a triclinic FGaO4S(100) slab (P-1, triclinic) (terminated by a half layer of O over S, a half layer of O and O, from the bulk band edges) was studied in DFT (r2SCAN), where its ionisation energy equals 10.5 eV.
A (100) slab of clinosafflorite (As2Co) (terminated by As over Co) was studied in DFT (r2SCAN), where its workfunction equals 5.0 eV.